Calculated properties

Compound; Space group; System; Method; Average volume per atom [A^3/atom]
monoclinic Mg4Ag2Au4InPb; P2/m; -; PET-OMat-S (machine-learned potential); 19.7
tetragonal Fr2CuCl5; P4/mmm; under biaxial strain of +0.75% in the (001) plane; r2SCAN; 34.7